Formula; Case; Functional; Remark; Result
interstitial O in amorphous Ga-Zn oxide (Ga:Zn = 1:5); at a site where it rests at charge 0 as a peroxide ion, with O bonded to Zn at 2.02 Å, Zn at 2.03 Å, Zn at 2.10 Å, and O bonded to Zn at 1.96 Å, Zn at 2.16 Å; DFT (r2SCAN); "a learned potential made the glass; not checked against measurements, and a related check on crystals missed; a single hole may be bound too weakly; one site in one model; a lower form exists; includes a lasting rearrangement of the glass"; "transition level below conduction band (-1/-2) 0.84 eV; transition level above valence band (-1/-2) 0.45 eV"
bare, unpassivated (-111) surface of the monoclinic polymorph of ZrO2; "O atom (bonded to H and O; donating an H bond to O) of intact adsorbed H2O2, coverage 0.75 per nm²"; r2SCAN ΔSCF on r2SCAN+rVV10 geometries; "not checked against measurements; at best metastable, as a reacted form is lower; less sure, as electrons probably drifted into a level that the hole pulls down"; "core-level O 1s binding-energy shift (relative to O bonded to H and O in gaseous H2O2) -2.74 eV; final-state (screening) part of the O 1s shift (relative to O bonded to H and O in gaseous H2O2) -2.57 eV"
N diffusion along the (21-31) twin boundary in hcp Ru; -; DFT (r2SCAN); this method missed its lab check; "migration barrier of the interstitial N (along [-12-1-3]) 0.56 eV; migration barrier of the interstitial N (in the plane, perpendicular to [-12-1-3]) 1.31 eV"
H-terminated Ge(110) (one H per surface Ge atom); etch step (*Ge)(*GeH)2Ge(OCH3) + H2O(g) → (*Ge)(*GeH)Ge(OCH3)(OH) + *GeH2 (H2O breaking the Ge-Ge chain bond), 1.36 nm² cell; r2SCAN+rVV10; -; "length of the new Ge-O bond in the product 1.81 Å; length of the new Ge-H bond in the product 1.53 Å"